[DFT-PBE] ordered Sn0.4Si0.6 in R3m, same cell size and shape as Ge2Si3: density of electronic states g(E) within roughly 0.2 eV on either side of the Fermi level = 0.137 states/eV per atom
[GW (G0W0@PBE)] WS2 in P63/mmc (remark: doubtful: the step to a band edge, which was taken from another method's bands, may not hold here): calculated E_gap = 1.34 eV; vs lab value: band gap = 1.4 eV (2H, bulk, indirect)
[WC] ZnMg2O3 in Immm (remark: doubtful: it includes the strain energy of another functional's geometry): E_f = -2.31 eV atom⁻¹
[DFT-PBE] Ge4TeSe3 in R3m, +3.6% uniaxial strain along [0001]: σ (uniaxial, tension positive) = 0.701 GPa
[PET-MAD-S 1.6 (machine-learned potential)] Ga5P3As2 in R3m: bulk modulus = 72 GPa
[DFT-r2SCAN] Hg3Sb in Fm-3m: atomic volume = 25.6 Å³ per atom
[DFT-r2SCAN] ordered Mg0.5Cd0.5Br2, isolated sheet: ionization energy = 7.56 eV
[DFT-PBEsol] Pt7Cd in Fm-3m: atomic volume = 15.3 Å³ per atom